Simulation summary

two MoSSe layers sliding from AbA BcB to AbA CaC stacking, the top one Se-Mo-S and the bottom one S-Mo-Se from below, out-of-plane pressure of 4 GPa, stacking labeled bottom to top, anions in uppercase | optB86b-vdW (remark: not checked against measurements; sensitive to the choice of valence shells) | sliding energy barrier: 38.78 meV per unit cell | area-normalised energy barrier to interlayer sliding: 4.305 meV/Å² | peak interlayer shear stress τ_max: 1162 MPa
Ir(111) + 1/4 ML O (fcc hollows, 2×2), band of the C-C stretch of CH bonded to two C and Ru (the lower in wavenumber of 2 such; one mode per cell) at the reacting site after the step RuCp2 → Ru(C5H5)* + C5H5*, simulation cell of 1.0 nm² | r2SCAN+rVV10 (remark: the product may have lower forms) | average length of the bonds undergoing the stretching vibration: 1.428 Å | Cartesian force constant of the bonded pair projected onto the bond axis: 27.8 eV/Å²
V_N–2H complex near the interface of Si3N4 on the polar GaN faces, 1.4 Å deep in GaN, interface 1, Ga-face (0001) GaN/Si3N4 | TASK (remark: one site in one model; its depth differs with its charge; the same calculation in HSE06 missed its lab check) | (+1/-1) charge transition level above the VBM of GaN: 2.99 eV
ligand exchange Ta(N(CH3)2)5(g) + SiH2Cl2(g) → Ta(N(CH3)2)4Cl(g) + SiH2ClN(CH3)2(g) | transition-state theory with Eckart tunneling on PW6B95-D3(BJ)//ωB97X-D3(BJ) (remark: not checked against measurements; overstated, as the saddle lies below the reactants) | log₁₀ of the second-order rate constant (cm³ molecule⁻¹ s⁻¹) in the infinite-pressure limit at 100 °C: -17.3 | log₁₀ of the second-order rate constant (cm³ molecule⁻¹ s⁻¹) in the infinite-pressure limit at 200 °C: -17.2 | log₁₀ of the second-order rate constant (cm³ molecule⁻¹ s⁻¹) in the infinite-pressure limit at 300 °C: -17.0 | log₁₀ of the second-order rate constant (cm³ molecule⁻¹ s⁻¹) in the infinite-pressure limit at 400 °C: -16.9